First-principles data

## gaseous W(CO)5(SMe2), name: pentacarbonyl(dimethyl sulfide)tungsten
ωB97X-D3(BJ) results
Hirshfeld charge on the W atom: -0.03 e
least positive Hirshfeld charge on one carbonyl ligand: -0.09 e
most positive Hirshfeld charge on one carbonyl ligand: -0.02 e
Hirshfeld charge on the dimethyl sulfide ligand: 0.26 e

## P diffusion along the coincidence interface of Mo(110) with Ti-terminated TiN(111), matched at 14:13 surface cells, rotated by 0.8°, TiN strained by 0.2% and -2.7%
RPBE results
remark: the same calculation in r2SCAN missed its lab check; an idealized interface
segregation energy from its most stable site in bulk Mo (negative if bound): -0.81 eV

## amorphous In-Ga-Zn oxide (In:Ga:Zn = 3:1:1), O atom (neighbours Zn at 1.94 Å (which has 4 O), Zn at 1.95 Å (5 O), In at 2.08 Å (6 O), In at 2.45 Å (6 O)), defect-free, quenched sample 6, 1 eV broadening, energy scale calibrated to ZnO's measured peak
r²SCAN with half a core hole results
remark: not checked against measurements; a learned potential made the glass
peak cross-section of the O K-edge absorption (1st of 4 peaks): 0.86 Mb
peak cross-section of the O K-edge absorption (2nd of 4 peaks): 0.83 Mb
peak cross-section of the O K-edge absorption (3rd of 4 peaks): 0.84 Mb
peak cross-section of the O K-edge absorption (4th of 4 peaks): 0.81 Mb

## amorphous In-Ga-Zn-O (In:Ga:Zn = 5:1:3), O atom (bonded to 3 In; 2.64 Å from the defect) at an O vacancy (charge +2; the missing O was bonded to 2 In and 2 Zn; nearest metals In at 2.1 Å, Zn at 2.4 Å, In at 2.5 Å, Zn at 2.7 Å and Zn at 2.9 Å)
DFT (r2SCAN) results
remark: such values missed their lab check; a learned potential made the glass; includes a lasting rearrangement of the glass
quadrupole coupling C_Q of ¹⁷O: 4.59 MHz
field-gradient asymmetry η: 0.19

## TaBr5* → TaBr4* + Br* step on Al3Ta(110) with Al termination and 7.2 Br per nm² preadsorbed, surface cell area 1.4 nm²
r²SCAN+rVV10//rev-vdW-DF2 results
remark: the same calculation in rev-vdW-DF2 missed its lab check on clean surfaces' barriers; the layer has a lower arrangement that the search missed; the surface itself rearranges; the layer rearranges into a higher form than its reference, and a lower one may exist; may include a further rebuilding of the surface; only an estimate, as no saddle converged; it binds differently on the clean surface
energy of the transition state less that on the clean surface, both relative to the gas: 2.86 eV

## gas-phase dissociative electron attachment e⁻ + ScCl2(NEtMe) → ScCl(NEtMe) + Cl⁻
CCSD(T)//ωB97X-D3(BJ) results
remark: not checked against measurements
thermochemical threshold energy at 0 K: 1.90 eV

## the fifth transition state in the aqueous cleavage of the Hf-O bond of Hf(OH)3-OHf(OH)3 (a cluster model of HfO2) by H3PO4, no further explicit waters, etchant at 1 mol/L, a path on which the metal first binds the new group; at this point: Hf-O breaks
B3LYP-D4/C-PCM results
Hf-O distance (bond to the leaving group): 3.108 Å
magnitude of the imaginary frequency: 104 cm-1

## clean (010)-oriented NiSi surface (Pnma convention, b shorter than a and c), surface Ni atom (bonded to 4 Si, and to C and Zn of the adsorbate; 0.3 Å above the adsorbate-free surface's top heavy atom) beside intact adsorbed ZnEt2, adsorption density 0.44 nm⁻²
r²SCAN+rVV10 results
remark: the thin slab distorts; the surface is metastable, as it has a lower form; at best metastable, as a reacted form is lower
shortest bond length Ni-Si: 2.27 Å
longest bond length Ni-Si: 2.40 Å
bond length Ni-C (to the adsorbate): 2.17 Å
bond length Ni-Zn (to the adsorbate): 2.40 Å

## amorphous SiO2 with 4.1 OH per nm², reaction O-H* + O-SiHMe(OEt)* → (O)2SiHMe* + EtOH (later ligand exchange; following O-H* + SiHMe(OEt)2 → O-SiHMe(OEt)* + EtOH; the grafted Si is bonded to one O of the surface), 1.45 nm² cell
r²SCAN+rVV10 results
remark: one patch of a glass that a learned potential made; the reference surface relaxed to a lower form
lower bound on the transition state's imaginary frequency: 257 cm-1

## M-phase (P21/c) HfO2 (-111) film with 6 layers of metal ions and vacuum on both sides, 2 H2O adsorbed on each surface per 44 Å² cell
PBEsol on r²SCAN+rVV10 geometries results
remark: not checked against measurements
energy relative to the bulk monoclinic (P21/c) phase and free H2O at 0 K: 38.5 meV per cation

## amorphous Ti54Al36O10, melt-quenched
DFT (PBEsol) results
remark: a learned potential made the glass
shortest distance from O to the nearest O: 2.40 Å
shortest distance from O to the nearest Al: 1.99 Å
shortest distance from O to the nearest Ti: 1.90 Å
shortest distance from Al to the nearest Al: 2.46 Å
shortest distance from Al to the nearest Ti: 2.50 Å
shortest distance from Ti to the nearest Ti: 2.29 Å

## amorphous In-Ga-Zn-O (In:Ga:Zn = 3:2:1), Ga atom (bonded to 5 O; 3.26 Å from the defect) at interstitial H (charge -1; as a hydroxyl; nearest metals Ga at 2.5 Å, Ga at 2.6 Å, Ga at 2.6 Å, In at 2.8 Å and In at 2.8 Å)
LAK on r²SCAN geometries results
remark: such values missed their lab check; a learned potential made the glass; it may ionize in a larger cell; metals trap two of the electrons, and in HSE06 such forms are almost never as stable as charge +1; includes a lasting rearrangement of the glass
quadrupole coupling C_Q of ⁷¹Ga: -23.7 MHz